{"formula": "B2H6 on the Ti-ended clean TiN(111) slab", "case": "coverage 1.08 per nm², reacted: split into 2 × BH2 (on Ti) and 2 × H (on Ti), 4 B-H bonds opened", "xc": "r2SCAN+rVV10", "remark": "may include a change of the slab's magnetic state; the slab's magnetism is unchecked; the slab's magnetism is probably much exaggerated", "nonlocal vdW term of the adsorption energy [eV]": -0.33}
{"formula": "Br2 adsorbed on Ru(0001)-(2×2)-O with 0.25 ML O in hcp hollows", "case": "coverage 0.99 per nm², reacted: split into 2 × Br (on Ru), 1 Br-Br bond opened", "xc": "r2SCAN+rVV10", "nonlocal vdW term of the adsorption energy [eV]": -0.50}
{"formula": "HCl adsorbed on bare monoclinic HfO2(-111)", "case": "coverage 0.76 per nm², reacted: split into Cl (on Hf) and H (on O), 1 Cl-H bond opened", "xc": "r2SCAN+rVV10", "nonlocal vdW term of the adsorption energy [eV]": -0.23}
{"formula": "SO2Cl2/Cu(111), clean surface", "case": "coverage 1.14 per nm², reacted: split into SO2 (on Cu) and 2 × Cl (on Cu), 2 S-Cl bonds opened", "xc": "r2SCAN+rVV10", "nonlocal vdW term of the adsorption energy [eV]": -0.55}
{"formula": "Br2 adsorbed on bare Ir(111)", "case": "coverage 0.98 per nm², reacted: split into 2 × Br (on Ir), 1 Br-Br bond opened", "xc": "r2SCAN+rVV10", "nonlocal vdW term of the adsorption energy [eV]": -0.50}
{"formula": "RuCp2 adsorbed on bare α-MoO3(010)", "case": "coverage 0.77 per nm², intact", "xc": "r2SCAN+rVV10", "remark": "the gap nearly closes, so it's sensitive to the cell and method", "nonlocal vdW term of the adsorption energy [eV]": -0.42}
{"formula": "atomic N adsorbed on bare bixbyite In2O3(111)", "case": "adsorbate density 0.56 nm^-2", "xc": "r2SCAN+rVV10", "remark": "the gap nearly closes, so it's sensitive to the cell and method; a bond of the surface opens", "nonlocal vdW term of the adsorption energy [eV]": -0.12, "ΔZPE of adsorption [eV]": 0.10, "highest adsorbate harmonic frequency [1/cm]": 1454}
{"formula": "HF adsorbate on a bare β-Ga2O3(010) slab", "case": "coverage 0.73 per nm², reacted: split into F (on Ga) and H (on O), 1 F-H bond opened", "xc": "r2SCAN+rVV10", "remark": "the surface is metastable, as it has a lower form", "nonlocal vdW term of the adsorption energy [eV]": -0.08}
{"formula": "F2 adsorbed on Mo(110), with half a layer of O in threefold hollows (2×1)", "case": "coverage 0.89 per nm², reacted: split into 2 × F (on Mo), 1 F-F bond opened", "xc": "r2SCAN+rVV10", "nonlocal vdW term of the adsorption energy [eV]": -0.20}
{"formula": "XeF2/Co(0001), clean surface", "case": "coverage 1.19 per nm², reacted: split into Xe (unbound) and 2 × F (on Co), 2 Xe-F bonds opened", "xc": "r2SCAN+rVV10", "nonlocal vdW term of the adsorption energy [eV]": -0.32}
{"formula": "F2/Si(100) adsorption system, bare p(2×2) substrate with buckled dimers", "case": "coverage 0.85 per nm², reacted: split into 2 × F (on Si), 1 F-F bond opened", "xc": "r2SCAN+rVV10", "nonlocal vdW term of the adsorption energy [eV]": -0.06}
{"formula": "DEZn adsorbed on clean Rh(111)", "case": "coverage 1.01 per nm², reacted: split into ZnC2H5 (on Rh) and C2H5 (on Rh), 1 Zn-C bond opened", "xc": "r2SCAN+rVV10", "nonlocal vdW term of the adsorption energy [eV]": -0.62}